DFT results

hydroxylated α-cristobalite SiO₂(101) (single silanols, 4.9 OH/nm²), band of the bend of OH bonded to Si (the higher in wavenumber of 2 such; one mode per cell) at the reacting site after the step O-H* + SiMe3(OEt) → O-SiMe2(OEt)* + CH4, 1.6 nm² surface cell by rev-vdW-DF2 (remark: such values missed their lab check in r2SCAN+rVV10; the product may have lower forms) → harmonic wavenumber 1058 cm-1